Calculations on LiVSe₂ (R3m, rhombohedral) ((0001)-plane biaxial strain: -0.75%) with PBEsol yield a hole conductivity effective mass (directional harmonic mean) of 1.323 mₑ, a strain energy per atom of 1.032 meV per atom and an average of the two in-plane principal stresses (tension taken as positive) of -1.360 GPa.